First-principles data

## CH<sub>3</sub>CH(CH<sub>3</sub>)OH(ads) on CO-precovered Ir(111) with a CO areal density of 7.8 × 10^14 cm⁻², in-plane cell area 1.03 nm²
rev-vdW-DF2 results
remark: the layer rearranges into a higher form than its reference, and a lower one may exist
minimum bond length from adsorbed-species oxygen to surface iridium: 2.31 Å
longest C–C bond in the adsorbed species: 1.52 Å
d_C–O of the adsorbed species: 1.48 Å